DFT results

* β-mercuric sulfide (F-43m), Ge_Hg, sublattice concentration 1/16: SevenNet-0+D3(BJ) (machine-learned potential) substitution energy -0.31 eV